Q: What does r²SCAN give for InBiAsP [P3m1, trigonal] (3 + 3 superlattice) (remark: doubtful: it includes the strain energy of another functional's geometry)?
A: The formation enthalpy is 0.07 eV per atom.

Task: estimate the HSE06 result for SnAlTi6 [P-3m1, trigonal] (2 + 2 superlattice).
Answer: formation enthalpy -0.31 eV per atom